With r²SCAN-D4//ωB97X-D3(BJ), we obtain for the gas-phase protolysis NiCl2 + CH3SH → Ni(CH3S)Cl + HCl (remark: the same calculation in ωB97M-V missed its lab check on transition metals' reaction enthalpies) a Δ_rH(298 K) of 27.2 kJ mol⁻¹.
Calculations on an O atom (bonded to 3 Si at 1.78 to 1.92 Å; 4.4 Å from the defect's centre; 1.7 Å into the amorphous SiO2 from the interface) at an O vacancy (charge +2; 5.2 Å into the amorphous SiO2 from the interface) in a stack of SiO2 on Si3N4 with PBEsol ΔSCF on HSE06 geometries (remark: atoms' shifts narrowly missed their lab check; one small model of the interface; not converged with the cell's size) yield an O 1s core-level shift relative to the same atom in the defect-free structure of 2.72 eV and a ΔE_B^initial(O 1s) vs. the same atom without the defect of 3.14 eV.
Calculations on single Cd adatom on suspended graphene with a 555-777 divacancy (3 pentagons, 3 heptagons) with HSE06+rVV10 on r²SCAN+rVV10 geometries (remark: not checked against measurements) yield a barrier to cross the sheet from its landing position of 7.07 eV.
With PBE0-D3(BJ) on r²SCAN+rVV10 geometries, we obtain for the reaction Hf-O + H2 → Hf-H + H-O of one molecule with one Hf-O bond in amorphous phase of Hf2Si2O5N2 (one typical scissile bond (2.33 Å), attack at Hf bearing 5 O and 2 N, leaving-group O attached to 1 Si and 2 Hf at 87° and 108° to the scissile bond) (remark: barely checked against measurements; a learned potential made the glass; probably about 0.2 eV too low, to judge by coupled cluster on molecules; the search is unsure in glasses with a metal; the attacked bond doesn't fully break) a barrier height ΔE‡ relative to the infinitely separated molecule and glass of 1.60 eV.